Computed values

Formula & Space group & Method & Remark & Result \\
\hline
Cu$_{2}$MnF$_{8}$ & Fmm2 & r2SCAN+U & - & Cu 3d orbital occupancy per atom 9.1; mean energy of the filled copper 3d states measured from the valence band edge -2.94 eV; Mn 3d orbital occupancy per atom 4.6; mean energy of the filled manganese 3d states measured from the valence band edge -4.38 eV; F 2p orbital occupancy per atom 5.6; mean energy of the filled fluorine 2p states measured from the valence band edge -2.94 eV \\
Ba$_{2}$Pt$_{8}$P & Amm2 & DFT (r2SCAN) & - & unscreened free-electron (Drude) plasma energy 3.19 eV; minimum unscreened plasma energy over polarizations 2.39 eV; LSPR quality factor −ε′/ε″ (λ = 633 nm) 0.06; solar-weighted absorptance of an optically thick sample 41 %; T$_{lum}$ (film thickness 10 nm) 22 %; bandwidth of hyperbolic dispersion 0.00 eV \\
Sc$_{6}$PtZn$_{5}$ & Cmmm & DFT (r2SCAN) & - & D(E$_{F}$) with spin-orbit interaction 0.63 per eV per atom; cohesive energy per atom with spin-orbit coupling (SOC) 3.62 eV atom⁻¹ \\
FeNi2PtN & P4/mmm & DFT (r2SCAN) & - & imaginary part of the interband dielectric function at 3 eV 11; imaginary part of the interband dielectric function at 5 eV 9.0 \\
LiAgRhF$_{5}$ & C2/c & DFT (r2SCAN) & - & Ag 4d orbital occupancy per atom 9.9; mean energy of the filled silver 4d states measured from the valence band edge -0.96 eV; Rh 4d orbital occupancy per atom 7.1; mean energy of the filled rhodium 4d states measured from the valence band edge -2.03 eV; F 2p orbital occupancy per atom 5.6; mean energy of the filled fluorine 2p states measured from the valence band edge -4.55 eV \\
AgBr$_{5}$ & P2$_{1}$/m & r2SCAN with spin–orbit coupling & - & energy separation of the spin-split valence bands 0.00 meV; linear-in-k valence-band spin-splitting parameter 0.00 eV Å; conduction-band spin splitting 0.00 meV; conduction-band spin-splitting coefficient α 0.00 eV Å \\
YAgF4 & I41/amd & DFT (r2SCAN) & - & calculated E$_{g}$^dir 3.10 eV \\
V$_{3}$MnRu$_{2}$ & P4/mmm & r2SCAN with spin–orbit coupling & - & MAE/V -0.36 MJ/m³; magnetocrystalline anisotropy (MCA) -0.045 meV per magnetic atom; total spin magnetisation (μ₀M_spin) 0.15 T \\
RbAgMnCl$_{5}$ & C2/c & r2SCAN+U+rVV10 & - & energy separation to the next valence band of the same spin 0.09 eV \\
FeRhSe2 & P-4m2 & DFT (r2SCAN) & - & mean local plus induced spin moment per Fe atom 3.02 Bohr magnetons \\
BaSrNbO$_{4}$ & I4mm & DFT (r2SCAN) & - & Sr NQCC (absolute value) 29.5 MHz; highest NQR transition frequency for Sr 4.92 MHz; principal component of the electric field gradient at the niobium site 2.28 ×10²¹ V/m²; (V$_{xx}$ − V$_{yy}$)/V$_{zz}$ at the Nb site 0.00; Nb NQCC (absolute value) 17.6 MHz; highest NQR transition frequency for Nb 2.94 MHz \\
WPt$_{5}$ & P-62m & DFT (r2SCAN) & - & principal component of the electric field gradient at the tungsten site 4.31 ×10²¹ V/m²; (V$_{xx}$ − V$_{yy}$)/V$_{zz}$ at the W site 0.00 \\
ScZrRhZn & P4mm & DFT (r2SCAN) & - & 450 nm reflectance 46 %; 550 nm reflectance 54 %; 633 nm reflectance 56 %; 650 nm reflectance 56 % \\
Fe$_{3}$OF$_{5}$ & Pm & r2SCAN+U & - & effective density of states at the valence band edge at 300 K 1.1e+21 per cm³; energy separation to the next valence band of the same spin 0.25 eV; energy spacing ΔE between the α- and β-spin valence-band tops 0.01 eV \\
Pd$_{5}$SnBi & P4/mmm & DFT (r2SCAN) & - & D(E$_{F}$) with spin-orbit interaction 0.42 per eV per atom \\
Tl$_{3}$LaSm$_{2}$S$_{6}$ & C2/m & r2SCAN+rVV10 & 4f levels left out & energy above hull (E$_{hull}$) 5 meV per atom; ρ$_{calc}$ 6.27 g/cm^3; formation energy per atom including spin-orbit coupling -1.680 eV atom⁻¹ \\